Formula; Space group; System; observed; Method; Result
tetragonal Ru₂YZr; P4/mmm, tetragonal; -; -; PBEsol; "shear modulus G 69 GPa; tensile modulus 182 GPa"
hexagonal AlSc₃; P6₃/mmc, hexagonal; -; -; r2SCAN; average volume per atom 21.8 Å³/atom
tetragonal ordered CuGa₀.₅Al₀.₅Se₂; I-4, tetragonal; -; CuGa0.5Al0.5Se2 (alloy): band gap = 2.21 eV (single crystal, 10 K, from A exciton series, wavelength-modulated reflectivity); HSE06; computed band gap Eg 1.78 eV
Ruddlesden–Popper O₁₀Sr₄Ti₃; -; Clᵢ; -; the study of a defect (r²SCAN, against HSE06's band edges); "formation energy of the defect with the Fermi level at mid-gap, under growth conditions that favour it 3.98 eV; interstitial formation energy at mid-gap (elemental reference) 2.20 eV"
Ti3GeO8; C222; -; -; evGW0 from r²SCAN; minimum vertical QP gap in eigenvalue-only self-consistent GW with fixed W (evGW0) 4.63 eV
triclinic Mo₇O₃₂SeZr₄; P1, triclinic; (1 1 0)-oriented surface; -; r2SCAN; surface energy σ 0.63 J/m2
monoclinic KLiO₂Zn; C2/m, monoclinic; -; -; r2SCAN; ΔHf -1.71 eV/atom
tetragonal AsTiZr; I4/mmm, tetragonal; (0 0 1)-oriented surface; -; r²SCAN+rVV10; surface energy σ 2.14 J/m2